Simulation summary

At the DFT (LDA) level, Ti8CuNi2Pt in I4/mmm, no. 139 shows a near-Fermi-level density of states (DOS, window half-width ≈ 0.4 eV) of 0.865 states/eV per atom. According to rSCAN, InNO2 in P3121, no. 152 has a theoretical electronic band gap of 0.9 eV. At the DFT-HSE06 level, a (11-20)-oriented surface of CsCdTlCl6 in P312, no. 149 (13.6 Å film) shows an average nearest-neighbor distance of 2.639 Å, a z_max − z_min of the slab's atomic positions of 13.27 Å and a shortest interatomic distance of 2.388 Å. At the DFT-HSE06 level, IrInO4 in P21/c, no. 14 shows a near-Fermi-level density of states (DOS, window half-width ≈ 0.4 eV) of 0.092 states/eV per atom. According to DFT-PBEsol, Fe2C in Pbcm has a cell volume per atom of 9 Å³/atom. According to DFT-r2SCAN, ZrFeNi3Pd in R3m, no. 160 has a density of 8.754 g/cm³, an average nearest-neighbor distance of 2.501 Å, an a-axis lattice constant of 4.746 Å, a c of 12.53 Å, a mean interatomic distance between nickel and its 6 nearest neighbouring atoms of 2.415 Å and a mean interatomic distance between palladium and its 6 nearest neighbouring atoms of 2.498 Å. According to vdW-DF-cx, a Ge_Ga center in MgGa2SnAs4 in I-42m, no. 121 (1 in 8) (remark: doubtful: it includes the strain energy of another functional's geometry) has a substitution energy E_sub of 1.0 eV. According to BEEF-vdW, a (1 0 0)-oriented surface of ZrTiSi in P4/nmm, no. 129 (7.5 Å film) has a near-Fermi-level density of states (DOS, window half-width ≈ 0.2 eV) of 1.242 states/eV per atom. At the r2SCAN+SOC level, a Sn_As center in Rb4PtAs2 in R-3m, no. 166 (1 in 8) shows a near-Fermi-level density of states (DOS, window half-width ≈ 0.4 eV) of 0.606 states/eV per atom. According to OFR2, a neutral Zr interstitial in Y2ZrP3 in I4/mmm (30-atom cell, from the pure elements) (remark: doubtful: it includes the strain energy of another functional's geometry) has an E_f of 3.1 eV. According to TM, LaAg2Al3 in P6/mmm, no. 191 has a near-Fermi-level density of states (DOS, window half-width ≈ 0.4 eV) of 0.322 states/eV per atom. At the DFT-r2SCAN level, a (1 0 0)-oriented surface of tetragonal perovskite cesium strontium chloride (15.5 Å film) shows a valence band maximum below the vacuum level of 7.1 eV.